Simulation summary

compound	method	remark	result
single Ni atom adsorbed on the Pt(111) surface at a biaxial tensile strain of 3%	DFT-PBEsol	not checked against measurements	surface migration energy by the hopping mechanism, easiest direction 0.298 eV
one Mo adatom on surface-alloyed Cu(111) (top-layer atomic ratio Mo:Cu = 1:3)	RPBE	not checked against measurements; functionals disagree on its spin; the added element's arrangement is assumed	surface migration energy by the hopping mechanism, easiest direction 0.848 eV; activation energy for adatom exchange with a surface atom 0.651 eV
hafnium adatom on tantalum (100)	DFT-PBEsol	the same calculation in r2SCAN+rVV10 missed its lab check on barriers	surface migration energy by the hopping mechanism, easiest direction 0.531 eV
germanium adatom on rhodium (110)	RPBE	the same calculation in r2SCAN+rVV10 missed its lab check on barriers	surface migration energy by the hopping mechanism, easiest direction 0.294 eV; adatom migration barrier for hopping in the second most favourable direction 1.016 eV; activation energy for adatom exchange with a surface atom 0.745 eV
isolated P adatom on an h-BN monolayer	DFT-PBEsol	the same calculation in r2SCAN+rVV10 missed its lab check on barriers; the search for paths was incomplete; a saddle lies slightly off the traced path; the saddle is unconfirmed; assumes that the spin changes freely along the path; functionals disagree on its spin	surface migration energy by the hopping mechanism, easiest direction 0.192 eV
isolated Zn atom on F–Si(111) with one F bonded to every outermost Si atom	DFT-PBEsol	the same calculation in r2SCAN+rVV10 missed its lab check on barriers; an idealized termination	surface migration energy by the hopping mechanism, easiest direction 0.010 eV
one tungsten adatom on a 1×1 commensurate copper overlayer two atomic layers thick on Ir(111)	RPBE	not checked against measurements; the adatom is metastable, as it's lower once it enters or rearranges the surface; it may sink or react before it hops; it's partly embedded in the top layer; functionals disagree on its spin; the added element's arrangement is assumed	surface migration energy by the hopping mechanism, easiest direction 0.226 eV; activation energy for adatom exchange with a surface atom 0.156 eV
lone fluorine adatom on monolayer WS2	r²SCAN+rVV10	this method missed its lab check on barriers	surface migration energy by the hopping mechanism, easiest direction 0.482 eV
a single Ti adatom on bare CoSi2(111), ending in a Si-Co-Si trilayer	r²SCAN+rVV10	this method missed its lab check on barriers	surface migration energy by the hopping mechanism, easiest direction 1.730 eV
cobalt adatom on gold (100)	r²SCAN+rVV10	this method missed its lab check on barriers	surface migration energy by the hopping mechanism, easiest direction 0.974 eV; activation energy for adatom exchange with a surface atom 0.254 eV
a single H adatom on bare cubic TaN(100), distorted	rev-vdW-DF2	the same calculation in r2SCAN+rVV10 missed its lab check on barriers; a soft, vacancy-free slab, unlike the real crystal	surface migration energy by the hopping mechanism, easiest direction 0.669 eV; adatom migration barrier for hopping in the second most favourable direction 0.734 eV
isolated Na adatom on H-covered Ru(0001) (1 ML H, fcc sites)	r²SCAN+rVV10	this method missed its lab check on barriers	surface migration energy by the hopping mechanism, easiest direction 0.111 eV
manganese adatom on silver (100)	RPBE	the same calculation in r2SCAN+rVV10 missed its lab check on barriers	surface migration energy by the hopping mechanism, easiest direction 0.462 eV; activation energy for adatom exchange with a surface atom 0.333 eV
a single F adatom on W(100)	DFT-PBEsol	the same calculation in r2SCAN+rVV10 missed its lab check on barriers	surface migration energy by the hopping mechanism, easiest direction 0.132 eV; adatom migration barrier for hopping in the second most favourable direction 0.266 eV
single In adatom on clean NiAl(110)	r²SCAN+rVV10	this method missed its lab check on barriers	surface migration energy by the hopping mechanism, easiest direction 0.047 eV
a single Ta adatom on Zr(0001)	DFT-PBEsol	the same calculation in r2SCAN+rVV10 missed its lab check on barriers; the search for paths was incomplete	surface migration energy by the hopping mechanism, easiest direction 0.206 eV; activation energy for adatom exchange with a surface atom 0.395 eV
single Ru adatom on clean GaAs(110)	DFT-PBEsol	the same calculation in r2SCAN+rVV10 missed its lab check on barriers; the adatom is metastable, as it's lower once it enters or rearranges the surface; it may sink or react before it hops; it lies within the top layers, so is no ordinary adatom; assumes that the spin changes freely along the path; functionals disagree on its spin	surface migration energy by the hopping mechanism, easiest direction 1.149 eV
a single Pb adatom on monolayer 1T-ZrS2	HSE06//r²SCAN+rVV10	the same calculation in r2SCAN+rVV10 missed its lab check on barriers; the program warned about an electronic state; may depend on the cell and k-mesh	surface migration energy by the hopping mechanism, easiest direction 0.410 eV
single Ni_ad on clean Al2O3(0001) (α phase)	rev-vdW-DF2	the same calculation in r2SCAN+rVV10 missed its lab check on barriers; relaxed in another spin state, of nearly the same energy; functionals disagree on its spin	surface migration energy by the hopping mechanism, easiest direction 0.393 eV
a single Au adatom on graphene under 3% of biaxial tension	DFT-PBEsol	the same calculation in r2SCAN+rVV10 missed its lab check on barriers	surface migration energy by the hopping mechanism, easiest direction 0.036 eV
P_1 on bare monoclinic HfO2(-111)	rev-vdW-DF2	the same calculation in r2SCAN+rVV10 missed its lab check on barriers	surface migration energy by the hopping mechanism, easiest direction 1.169 eV; adatom migration barrier for hopping in the second most favourable direction 1.247 eV
a single Mn adatom on Ni(111) under 1.5% of biaxial tension	RPBE	not checked against measurements	surface migration energy by the hopping mechanism, easiest direction 0.065 eV
silver adatom on molybdenum (211)	r²SCAN+rVV10	this method missed its lab check on barriers; the slab's magnetism may be an artefact	surface migration energy by the hopping mechanism, easiest direction 0.218 eV; adatom migration barrier for hopping in the second most favourable direction 0.878 eV
single W atom adsorbed on the Al(111) surface at a biaxial tensile strain of 1.5%	RPBE	not checked against measurements	surface migration energy by the hopping mechanism, easiest direction 0.500 eV; activation energy for adatom exchange with a surface atom 0.107 eV
Cr/β-Si3N4(0001) (single adatom, clean surface)	DFT-PBEsol	the same calculation in r2SCAN+rVV10 missed its lab check on barriers; the adatom is metastable, as it's lower once it enters or rearranges the surface; it may sink or react before it hops; it lies within the top layers, so is no ordinary adatom; functionals disagree on its spin; the surface is metastable, as it has a lower form	surface migration energy by the hopping mechanism, easiest direction 1.660 eV
single Ga adatom on clean MgO(100)	HSE06//r²SCAN+rVV10	the same calculation in r2SCAN+rVV10 missed its lab check on barriers	surface migration energy by the hopping mechanism, easiest direction 0.110 eV
a single N adatom on bare α-quartz SiO2(0001), closed by siloxane bridges	rev-vdW-DF2	the same calculation in r2SCAN+rVV10 missed its lab check on barriers; the adatom is metastable, as it's lower once it enters or rearranges the surface	surface migration energy by the hopping mechanism, easiest direction 0.011 eV; adatom migration barrier for hopping in the second most favourable direction 0.016 eV
one Ti adatom on monolayer WSe2 stretched biaxially by 1.5%	rev-vdW-DF2	the same calculation in r2SCAN+rVV10 missed its lab check on barriers; a closer site of lower spin may have been missed	surface migration energy by the hopping mechanism, easiest direction 0.457 eV
single Fe adatom on clean RuAl(110)	r²SCAN+rVV10	this method missed its lab check on barriers; the program warned about an electronic state; the slab's magnetism may be an artefact	surface migration energy by the hopping mechanism, easiest direction 0.799 eV
C adatom on bare WC(0001), W-terminated	RPBE	the same calculation in r2SCAN+rVV10 missed its lab check on barriers	surface migration energy by the hopping mechanism, easiest direction 0.622 eV
germanium adatom on osmium (0001)	DFT-PBEsol	the same calculation in r2SCAN+rVV10 missed its lab check on barriers	surface migration energy by the hopping mechanism, easiest direction 0.251 eV
single Zr adatom on clean GaN(10-10)	rev-vdW-DF2	the same calculation in r2SCAN+rVV10 missed its lab check on barriers; the adatom is metastable, as it's lower once it enters or rearranges the surface; assumes that the spin changes freely along the path	surface migration energy by the hopping mechanism, easiest direction 1.619 eV; adatom migration barrier for hopping in the second most favourable direction 3.960 eV